PBEsol predicts that a Zr substitutional in cubic diamond (carbon) (charge state q = 0) (remark: from a small supercell, whose images affect the defect strongly) has a distance between Zr and its 3 nearest C neighbours of 1.88 Å, a Zr–C bond-stretching stiffness for each of the 3 C atoms closest to Zr of 34.6 eV/Å², a Zr–C distance (4th nearest C atom) of 2.12 Å and a Zr–C stretching force constant for the 4th nearest C atom of 16.3 eV/Å².

HSE06 gives a Zr-on-Si substitution in 4H-silicon carbide (4H phase, silicon k position, uncharged) (remark: from a small supercell, whose images affect the defect strongly) a distance between Zr and its 3 nearest C neighbours of 2.09 Å, a Zr–C bond-stretching stiffness for each of the 3 C atoms closest to Zr of 14.7 eV/Å², a Zr–C distance (4th nearest C atom) of 2.13 Å and a Zr–C stretching force constant for the 4th nearest C atom of 12.5 eV/Å².